Computed values

Task: estimate the LAK result for SnHfCaBaO6 (F-43m, #216) (remark: doubtful: it includes the strain energy of another functional's geometry).
Answer: formation energy -3.07 eV per atom

Q: What does PBE give for Co6ZrPtGe5 (P-6m2)?
A: The formation energy is -0.16 eV per atom.

Q: What does RPBE give for ZnCd2STe2 (P3m1, #156)?
A: The formation energy is -0.44 eV per atom.

Task: estimate the PBE+D3(BJ) result for Ga2SeS (P-3m1, #164).
Answer: formation energy -0.63 eV per atom